First-principles data

SnCsBr3 (space group R-3c, rhombohedral); r2SCAN+rVV10; conduction-band effective mass 0.33 m0